Computed values

With DFT-r2SCAN, we obtain for monoclinic CsCd3Br7 (C2/m) a r2SCAN gap without SOC of 2.46 eV.
With DFT-r2SCAN, we obtain for C11H10Br2N4 (C2/c) a r2SCAN gap without SOC of 3.01 eV.
With DFT-r2SCAN, we obtain for monoclinic GaS2BrO8 (C2/m) a r2SCAN gap without SOC of 2.79 eV.
Calculations on monoclinic fluorobenzoic acid (P21/c) with DFT-r2SCAN yield a r2SCAN gap without SOC of 3.62 eV.
With DFT-r2SCAN, we obtain for monoclinic C13H14F3NO3 (P21) a r2SCAN gap without SOC of 3.97 eV.
With DFT-r2SCAN, we obtain for hexagonal SrAl2As2 (P63/mmc) a r2SCAN gap without SOC of 0.45 eV.
With DFT-r2SCAN, we obtain for Cs3Ca2H7 (Cmmm) a r2SCAN gap without SOC of 3.18 eV.
With DFT-r2SCAN, we obtain for orthorhombic Fr2Pt3S4 (Fmmm) a r2SCAN gap without SOC of 1.83 eV.